| crystal | space group | case | theory | electron affinity by G0W0 at the most stable face [eV] | ionisation energy by G0W0 at the most stable face [eV] |
|---|---|---|---|---|---|
| CaSiO3 | P212121 | (001) surface | G₀W₀@r²SCAN, with the vacuum from r²SCAN | 0.46 | 8.54 |